Ca3ZrPd4 in P4/mmm / GGA-PBEsol / mean density of states in a window of roughly ±0.2 eV centred on E_F: 0.445 states/eV per atom
V2Ru3Ge2 in R3m, (11-20) surface plane, 6.2 Å thin film / r²SCAN / ⟨d_NN⟩: 2.465 Å / film thickness measured between the outermost atomic centers: 4.544 Å / minimum nearest-neighbour distance: 2.410 Å
NaLi2LaP2 in P-3m1 / GGA-PBEsol (remark: without LO-TO splitting) / top zone-centre optical mode: 402 cm^-1
RbTlAu2I4 in I222, (001) surface plane, 13.0 Å thin film / HSE / ⟨d_NN⟩: 2.837 Å / film thickness measured between the outermost atomic centers: 12.77 Å / minimum nearest-neighbour distance: 2.576 Å